Computed values

Q: What does HSE06 with spin–orbit coupling give for Sb4SiTe7 (P-3m1)?
A: The Seebeck coefficient at zero doping and T = 300 K is 43 uV/K and the Seebeck coefficient at zero doping and T = 900 K is 62 uV/K.

Q: What does HSE06 with spin–orbit coupling give for tetradymite-type Sb2Te2Se (R-3m)?
A: The Seebeck coefficient at zero doping and T = 600 K is -21 uV/K and the Seebeck coefficient at zero doping and T = 900 K is -3 uV/K.

Q: What does r²SCAN with spin–orbit coupling give for Bi2Pb2Se5 (P-3m1) (remark: The undoped crystal's own electrons and holes change the coefficient by 10 μV/K or more up to 10¹⁸ per cm³ at 300 K, up to 10¹⁹ at 600 K and up to 10²⁰ at 900 K, and the second set's often at heavier doping and lower temperature too. Those values hang on the gap, and on giving electrons and holes the same relaxation time. r2SCAN usually makes a gap too narrow. HSE06 gives these bands a gap of 0.30 eV)?
A: The Seebeck tensor component Saa at 600 K without doping is -17 uV/K, the Seebeck tensor component Saa at 900 K without doping is 9 uV/K and the thermoelectric power of the undoped crystal parallel to the c axis at room temperature is 6 uV/K.

Q: What does HSE06 with spin–orbit coupling give for Ba5Sb2O2 (P4/mmm)?
A: The Seebeck coefficient at zero doping and T = 300 K is 13 uV/K.

Task: estimate the r²SCAN with spin–orbit coupling result for NiNbTe5 (Cmcm) (remark: The undoped crystal's own electrons and holes change the coefficient by 10 μV/K or more up to 10²¹ per cm³ at 300 K, up to 10²¹ at 600 K and up to 10²¹ at 900 K, and the second set's often at heavier doping and lower temperature too. Those values, of which some even have their sign reversed, hang on the overlap, and on giving electrons and holes the same relaxation time. r2SCAN can close a real gap. HSE06 gives these bands no gap).
Answer: thermoelectric power of the undoped crystal parallel to the c axis at room temperature -11 uV/K, thermoelectric power of the undoped crystal parallel to the c axis at 600 K -21 uV/K and thermoelectric power of the undoped crystal parallel to the c axis at 900 K -35 uV/K

Task: estimate the r²SCAN with spin–orbit coupling result for Mo2WTe6 (P3m1) (remark: The undoped crystal's own electrons and holes change the coefficient by 10 μV/K or more up to 10¹⁸ per cm³ at 600 K and up to 10¹⁹ at 900 K, and the second set's often at heavier doping and lower temperature too. Those values hang on the gap, and on giving electrons and holes the same relaxation time. r2SCAN usually makes a gap too narrow. HSE06 gives these bands a gap of 0.87 eV).
Answer: Seebeck coefficient at zero doping and T = 300 K 93 uV/K and Seebeck coefficient at zero doping and T = 900 K -19 uV/K

Q: What does r²SCAN with spin–orbit coupling give for HfCu2Te3 (C2/m) (remark: The undoped crystal's own electrons and holes change the coefficient by 10 μV/K or more up to 10¹⁹ per cm³ at 300 K, up to 10¹⁹ at 600 K and up to 10²⁰ at 900 K, and the second set's often at heavier doping and lower temperature too. Those values, of which some even have their sign reversed, hang on the gap, and on giving electrons and holes the same relaxation time. r2SCAN usually makes a gap too narrow. HSE06 gives these bands a gap of 0.41 eV)?
A: The undoped Seebeck coefficient along the best-conducting direction at 600 K is -4 uV/K and the Seebeck coefficient α without doping (second most conductive axis, T = 900 K) is 8 uV/K.

Task: estimate the HSE06 with spin–orbit coupling result for tetragonal platinum monoxide.
Answer: Seebeck tensor component Saa at 600 K without doping 445 uV/K, Seebeck tensor component Saa at 900 K without doping 277 uV/K, thermoelectric power of the undoped crystal parallel to the c axis at 600 K -610 uV/K and thermoelectric power of the undoped crystal parallel to the c axis at 900 K -507 uV/K

Q: What does r²SCAN with spin–orbit coupling give for lanthanum fluoroselenide (LaSeF) (P6_3/mmc)?
A: The Seebeck tensor component Saa at 900 K without doping is -356 uV/K and the thermoelectric power of the undoped crystal parallel to the c axis at 900 K is -439 uV/K.

Q: What does r²SCAN with spin–orbit coupling give for MgBa2SbAs (Cmc2_1) (remark: The undoped crystal's own electrons and holes change the coefficient by 10 μV/K or more up to 10¹⁸ per cm³ at 900 K, and the second set's often at heavier doping and lower temperature too. Those values hang on the gap, and on giving electrons and holes the same relaxation time. r2SCAN usually makes a gap too narrow. HSE06 gives these bands a gap of 1.24 eV)?
A: The intrinsic Sbb(900 K) is -4 uV/K, the thermoelectric power of the undoped crystal parallel to the c axis at 600 K is -165 uV/K and the thermoelectric power of the undoped crystal parallel to the c axis at 900 K is -153 uV/K.

Q: What does HSE06 with spin–orbit coupling give for Au7P10I (P-31m)?
A: The Seebeck tensor component Saa at 600 K without doping is 12 uV/K.

Task: estimate the HSE06 with spin–orbit coupling result for perovskite barium hafnium sulfide.
Answer: Seebeck coefficient at zero doping and T = 900 K -798 uV/K

Task: estimate the r²SCAN with spin–orbit coupling result for W3Te2Se4 (P-6m2) (remark: The undoped crystal's own electrons and holes change the coefficient by 10 μV/K or more up to 10¹⁸ per cm³ at 600 K and up to 10¹⁹ at 900 K, and the second set's often at heavier doping and lower temperature too. Those values, of which some even have their sign reversed, hang on the gap, and on giving electrons and holes the same relaxation time. r2SCAN usually makes a gap too narrow. HSE06 gives these bands a gap of 0.77 eV).
Answer: thermoelectric power of the undoped crystal parallel to the c axis at room temperature -1186 uV/K

Task: estimate the r²SCAN with spin–orbit coupling result for ordered Ag2Te0.75Se0.25 (P1) (remark: The undoped crystal's own electrons and holes change the coefficient by 10 μV/K or more up to 10¹⁹ per cm³ at 600 K and up to 10²⁰ at 900 K, and the second set's often at heavier doping and lower temperature too. Those values, of which some even have their sign reversed, hang on the gap, and on giving electrons and holes the same relaxation time. r2SCAN usually makes a gap too narrow. HSE06 gives these bands a gap of 0.56 eV).
Answer: thermoelectric power of the undoped crystal along its least conducting principal axis at 900 K -22 uV/K

Task: estimate the HSE06 with spin–orbit coupling result for ordered Sr0.8Ca0.2Te (I4/mmm).
Answer: Seebeck coefficient at zero doping and T = 900 K -354 uV/K

Task: estimate the r²SCAN with spin–orbit coupling result for HfZnBa2S5 (Cmc2_1) (remark: The undoped crystal's own electrons and holes change the coefficient by 10 μV/K or more up to 10¹⁸ per cm³ at 900 K, and the second set's often at heavier doping and lower temperature too. Those values hang on the gap, and on giving electrons and holes the same relaxation time. r2SCAN usually makes a gap too narrow. HSE06 gives these bands a gap of 1.90 eV).
Answer: Seebeck tensor component Saa at 600 K without doping -885 uV/K, intrinsic Sbb(600 K) 407 uV/K and thermoelectric power of the undoped crystal parallel to the c axis at 600 K -438 uV/K

Q: What does r²SCAN with spin–orbit coupling give for Bi4GeS7 (Cm) (remark: The undoped crystal's own electrons and holes change the coefficient by 10 μV/K or more up to 10¹⁹ per cm³ at 600 K and up to 10²⁰ at 900 K, and the second set's often at heavier doping and lower temperature too. Those values, of which some even have their sign reversed, hang on the gap, and on giving electrons and holes the same relaxation time. r2SCAN usually makes a gap too narrow. HSE06 gives these bands a gap of 0.56 eV)?
A: The thermoelectric power of the undoped crystal along its least conducting principal axis at room temperature is 35 uV/K.

Q: What does HSE06 with spin–orbit coupling give for lead(IV) oxide (PbO2) (C2/m)?
A: The undoped Seebeck coefficient along the best-conducting direction at 600 K is -548 uV/K, the undoped Seebeck coefficient along the best-conducting direction at 900 K is -362 uV/K, the Seebeck coefficient α without doping (second most conductive axis, T = 600 K) is -500 uV/K, the Seebeck coefficient α without doping (second most conductive axis, T = 900 K) is -339 uV/K, the thermoelectric power of the undoped crystal along its least conducting principal axis at 600 K is -560 uV/K and the thermoelectric power of the undoped crystal along its least conducting principal axis at 900 K is -369 uV/K.

Task: estimate the r²SCAN with spin–orbit coupling result for GaCa3As3 (Pnma) (remark: The undoped crystal's own electrons and holes change the coefficient by 10 μV/K or more up to 10¹⁹ per cm³ at 900 K, and the second set's often at heavier doping and lower temperature too. Those values hang on the gap, and on giving electrons and holes the same relaxation time. r2SCAN usually makes a gap too narrow. HSE06 gives these bands a gap of 0.95 eV).
Answer: Seebeck tensor component Saa at room temperature without doping -366 uV/K and intrinsic Sbb(300 K) -371 uV/K

Q: What does HSE06 with spin–orbit coupling give for Al2Ba3P4 (Pnma)?
A: The intrinsic Sbb(900 K) is -356 uV/K.

Q: What does r²SCAN with spin–orbit coupling give for AlTi4N3 (P63/mmc) (remark: The undoped crystal's own electrons and holes change the coefficient by 10 μV/K or more up to 10²¹ per cm³ at 300 K, up to 10²¹ at 600 K and up to 10²¹ at 900 K, and the second set's often at heavier doping and lower temperature too. Those values, of which some even have their sign reversed, hang on the overlap, and on giving electrons and holes the same relaxation time. r2SCAN can close a real gap. HSE06 gives these bands no gap)?
A: The thermoelectric power of the undoped crystal parallel to the c axis at room temperature is 6 uV/K, the thermoelectric power of the undoped crystal parallel to the c axis at 600 K is -1 uV/K and the thermoelectric power of the undoped crystal parallel to the c axis at 900 K is -9 uV/K.

Task: estimate the HSE06 with spin–orbit coupling result for Ag2Y2Te3Se (Cm).
Answer: undoped Seebeck coefficient along the best-conducting direction at 600 K -163 uV/K

Q: What does r²SCAN with spin–orbit coupling give for PtYAs (P6_3/mmc) (remark: The undoped crystal's own electrons and holes change the coefficient by 10 μV/K or more up to 10²¹ per cm³ at 300 K, up to 10²¹ at 600 K and up to 10²¹ at 900 K, and the second set's often at heavier doping and lower temperature too. Those values, of which some even have their sign reversed, hang on the overlap, and on giving electrons and holes the same relaxation time. r2SCAN can close a real gap)?
A: The Seebeck coefficient at zero doping and T = 300 K is -7 uV/K.

Task: estimate the r²SCAN with spin–orbit coupling result for GaInZn2O5 (P6_3/mmc).
Answer: Seebeck coefficient at zero doping and T = 900 K -856 uV/K